Cd-doped polar orthorhombic Hf0.5Zr0.5O2 (Pca2₁) with Cd on 9.38% of cation sites and charge-compensating vacancies on 4.69% of O sites, unstressed, one Zr15Hf14Cd3O61 special quasi-random structure, single-domain, long axis labelled 1, positive 3 along the polarization relative to the fluorite parent phase by r2SCAN (remark: not checked against measurements; the polar phase is strongly distorted; a more distorted form of the stress-free polar phase is lower) => piezoelectric tensor component e31 0.02 C/m², piezoelectric tensor component e32 -0.95 C/m², piezoelectric tensor component e15 0.70 C/m², piezoelectric tensor component e24 1.33 C/m²